[HSE06@PBE] alpha-gallium sesquioxide in No. 167: calculated band gap = 3.97 eV; vs measured: band gap 5.1 eV (α, corundum)